Simulation summary

Within r2SCAN+rVV10, MnCdAsI (P3m1) is found to have a net moment of 1.21 μB per atom.
Within PET-OMAD-S (machine-learned potential), Cd1 Cl6 Cs2 Pb1 (Fm-3m) is found to have a volume of 31.6 Å³ per atom.
Within BLYP, ordered ZnTe0.25Se0.25S0.5 (Cm) (periodic 1/1 multilayer) (remark: doubtful: it includes the strain energy of another functional's geometry) is found to have an energy of formation of -0.68 eV per atom.
Within LDA+SOC, a sheet of ZrSeTe is found to have a computed band gap of 0.00 eV.
A 2D sheet of cadmium diiodide (CdI2) (2L, θ = 0°, I aligned over a deeper I atom) was studied in PBE+D3(BJ), where its binding energy of the two layers equals 0.214 J/m².
tetrataenite (NiFe) was studied in SevenNet-0 (machine-learned potential), where its energy of formation equals -0.06 eV per atom.
Within optB88-vdW, ordered ZnSe0.5Te0.25S0.25 (Pm) (periodic 1/1 multilayer) is found to have a hole mass (harmonic mean over directions) of 0.252 m_e.
As4 In6 N1 P1 (Pmm2) (periodic 1/1 multilayer) was studied in DFT-PBEsol, where its density equals 5.677 g/cm³, its mean distance to the nearest neighbour equals 2.450 Å, its lattice constant a equals 4.142 Å, its lattice constant b equals 12.56 Å, its lattice constant c equals 5.813 Å and its mean distance from N to its 4 nearest neighbours equals 2.260 Å.
Nb1 Re2 Ti1 (C2/m) was studied in DFT-r2SCAN, where its lattice constant a equals 5.487 Å, its lattice constant b equals 8.775 Å, its lattice constant c equals 2.770 Å, its density equals 13.66 g/cm³, its mean distance to the nearest neighbour equals 2.696 Å and its β of the conventional cell equals 110.7 °.
A 2D sheet of gallium monoselenide (GaSe) (bilayer, 180° twist, Se on top of Ga) was studied in r2SCAN+D3(BJ), where its ionization potential equals 5.75 eV.
Within DFT-PBEsol, ordered TaGe0.25Si1.75 (Imm2) is found to have a density of states within about 0.4 eV of the Fermi level of 0.283 states/eV per atom.
Br6 Cd1 Cs2 Pb1 (P4/mmm) (periodic 1/1 multilayer) was studied in DFT-PBEsol, where its hole mass (harmonic mean over directions) equals 0.195 m_e, its shear modulus (Hill average) equals 9.89 GPa, its Young's modulus (Hill average) equals 26.08 GPa, its Poisson's ratio (Hill average) equals 0.319, its longitudinal speed of sound in a polycrystal equals 2.788 km/s and its transverse speed of sound in a polycrystal equals 1.438 km/s.
Co1 Ni1 Ru1 (P3m1) was studied in DFT-r2SCAN (remark: doubtful: it includes the strain energy of another functional's geometry), where its energy of formation equals 0.18 eV per atom.
Within LAK, In2Al2AsPSb2 (Pmm2) (1 + 1 superlattice) is found to have a mean electron mass of 0.11 electron masses.
A 2D sheet of Mo1 S1 Te1 (two monolayers in the same orientation, tellurium above molybdenum) was studied in DFT (LDA), where its binding energy of the two layers equals 0.326 J/m².
Within DFT-PBEsol, Br1 Cl1 Cs1 I1 Sn1 (Pmmm) (periodic 2/2 multilayer) is found to have a density of 4.269 g/cm³, a mean distance to the nearest neighbour of 3.101 Å, a lattice constant a of 4.388 Å, a lattice constant b of 8.032 Å, a lattice constant c of 21.80 Å and a mean distance from I to its 2 nearest neighbours of 3.120 Å.